compound; symmetry; case; theory; remark; axial ⁹¹Zr hyperfine coupling b (A∥ = a + 2b) [MHz]
monoclinic zirconia; P21/c, #14; interstitial O adjacent to the H interstitial (O_i–H_i), charge 0, spin 1/2, about C1 symmetry, nucleus: Zr with 8 O at 2.10 to 2.40 Å, 2.21 Å from the atom with the most spin; PBEsol on HSE06 geometries; "this charge is never the stable one; the isotropic part lacks core polarization"; 0.44
ordered Hf0.5Zr0.5O2; Pc, #7; Ti-for-Hf substitution (Ti_Hf), polar orthorhombic phase, Hf and Zr in alternate (001) planes, charge +1, spin 1/2, about C1 symmetry, nucleus: Zr with 7 O at 2.03 to 2.29 Å, 2.29 Å from the atom with the most spin; r2SCAN on HSE06 geometries; "hardly checked against measurements for such a metal; a lower, rearranged state exists; the isotropic part lacks core polarization; in a test radical the isotropic part was over 25% off the all-electron value"; -0.69
zircon (ZrSiO4); -; Si-site vacancy (V_Si), charge -1, spin 1/2, about C1 symmetry, nucleus: Zr with 8 O at 1.98 to 2.39 Å, 3.21 Å from the atom with the most spin; r2SCAN on HSE06 geometries; "the state is in doubt; the isotropic part lacks core polarization; in a test radical the isotropic part was over 25% off the all-electron value"; 0.15
silicon; -; Zr interstitial (Zr_i), charge +2, spin 1, about C3v symmetry, nucleus: Zr with 10 Si at 2.52 to 2.85 Å, part of the defect and with the most spin; r2SCAN on HSE06 geometries; "hardly checked against measurements for such a metal; the orbital term is left out, and may be large; the isotropic part lacks core polarization; in a test radical the isotropic part was over 25% off the all-electron value"; 2.10
low quartz (silica); -; interstitial O adjacent to a Zr-for-Si substitution (O_i–Zr_Si), charge +2, spin 1, about C1 symmetry, nucleus: Zr with 5 O at 1.89 to 2.36 Å, part of the defect, 3.45 Å from the atom with the most spin; DD-PBE0 on HSE06 geometries; the isotropic part lacks core polarization; -0.14